GeHf₂O₆ (C222) by DFT-PBE -> CBM effective mass 0.64 m₀